First-principles data

Th2Pt3Al5 [Cmc21]
functional: r²SCAN
bulk elastic modulus: 128 GPa

CuSiAsS [R3m]
functional: r²SCAN+rVV10
bulk elastic modulus: 88 GPa

AgZnGaTe<sub>3</sub> (100) [Cm]
functional: r²SCAN
remark: may be polar
E<sub>surf</sub>: 0.36 J m-2

Y3In5O12 [Ia-3d]
functional: G0W0 with spin-orbit coupling
computed E<sub>gap</sub>: 3.90 eV

hexagonal Ga2S3 [P61]
functional: r²SCANh
static dielectric constant κ: 9.0
lab value: Ga2S3 (γ, F-43m): static permittivity 7.5 (298 K, infrared reflectivity)

CdAl4As4S [Cm]
functional: G0W0 with spin-orbit coupling
computed E<sub>gap</sub>: 2.75 eV

BiS<sub>2</sub> [C2/m]
functional: r²SCAN+rVV10
κ<sub>L</sub> along a at 300 K (BTE, r2SCAN): 1.67 W/mK
b-axis lattice thermal conductivity at 300 K from the Boltzmann transport equation with r2SCAN: 2.50 W/mK
c-axis lattice thermal conductivity at 300 K from the Boltzmann transport equation with r2SCAN: 1.15 W/mK
cutoff MFP giving half of the total lattice thermal conductivity at 300 K by the BTE with the r2SCAN meta-GGA: 20.0 nm
isotopically pure average lattice thermal conductivity at 300 K (r2SCAN, BTE): 1.64 W/mK
four-phonon contribution to the total scattering rate of heat-carrying phonons at 300 K (BTE, r2SCAN): 12.3 %

MgTa<sub>2</sub>N<sub>3</sub> (11-22) [P6<sub>3</sub>/mcm]
functional: r²SCAN
E<sub>surf</sub>: 2.47 J m-2